When SnSi2CGe2 (Imm2) is calculated with PBE, the enthalpy of formation is 0.38 eV/atom.
When SrGaSi (Pmma) (superlattice period 1 + 1) is calculated with r²SCAN+rVV10 (remark: doubtful: it includes the strain energy of another functional's geometry), the enthalpy of formation is -0.51 eV/atom.
When CoCu (P4/nmm) (superlattice period 2 + 2) is calculated with PET-OMat-S (machine-learned potential), the enthalpy of formation is 0.08 eV/atom.
We ran MACE-MPA-0 (machine-learned potential) on CrMoN2 (P-3m1) and found that its enthalpy of formation is -0.44 eV/atom.
When ordered Hf0.5Zr0.5Ge0.5Si0.5O4 (I-4) (superlattice period 1 + 1) is calculated with PBEsol (remark: doubtful: it includes the strain energy of another functional's geometry), the enthalpy of formation is -2.96 eV/atom.
We ran SevenNet-l3i5 (machine-learned potential) on TiSnSe4 (I-4) (superlattice period 1 + 1) and found that its enthalpy of formation is -0.63 eV/atom.
We ran PBE on LiCuF2 (P63/mmc) (remark: doubtful: it includes the strain energy of another functional's geometry) and found that its enthalpy of formation is -1.83 eV/atom.
When NbN (niobium(III) nitride) (I41md) is calculated with LDA (remark: doubtful: it includes the strain energy of another functional's geometry), the enthalpy of formation is -1.74 eV/atom. In the lab, NbN (phase not stated) shows a formation enthalpy of -56.2 kcal/mol, or -1.22 eV/atom (298 K).
When tulameenite (FePt2Cu) is calculated with MACE-MPA-0 (machine-learned potential) (remark: not the ground state), the enthalpy of formation is -0.18 eV/atom.
When Zr2MoWGe4Si4 (Pmm2) (1 + 1 superlattice) is calculated with PBE, the enthalpy of formation is -0.24 eV/atom.
When antiperovskite Cu3PdN is calculated with PBE, the enthalpy of formation is 0.11 eV/atom.
When Ba2Bi (I4/mmm) is calculated with SCAN (remark: doubtful: it includes the strain energy of another functional's geometry), the enthalpy of formation is -0.90 eV/atom.